Calculated properties

HSE06 ΔSCF on r2SCAN+rVV10 geometries predicts that a surface N atom (bonded to H and Si, and to Ti of the adsorbate; accepting an H bond from N; 0.1 Å above the adsorbate-free surface's top heavy atom) beside intact adsorbed TiI4 on NH2/NH-terminated β-Si3N4(0001) with 6.0 NH2 nm⁻² and 6.0 NH nm⁻² (coverage = 0.67/nm2) (remark: its lab check passed, but had no case like this; a bond of the surface opens) has a N 1s binding energy (referenced to the vacuum level of the adsorbate-free surface, calibrated to one measured line) of 400.92 eV and a N 1s relative binding energy (substrate line set to zero) of 0.48 eV.

PBEsol ΔSCF on r2SCAN+rVV10 geometries gives an N atom (in Cl3H3MoN2; bonded to 2 H and N; donating an H bond to O) of the adsorbed product of the step O-MoCl4* + N2H4 → O-MoCl3(NHNH2)* + HCl (earlier: MoCl5 binds at O-H and loses Cl as HCl) on OH-terminated α-cristobalite SiO2(101) bearing 4.9 single Si–OH groups per square nanometer (coverage = 0.61/nm2) (remark: its lab check passed, but had no case like this; the product may have lower forms) a N 1s binding energy (referenced to the vacuum level of the adsorbate-free surface, calibrated to one measured line) of 405.78 eV.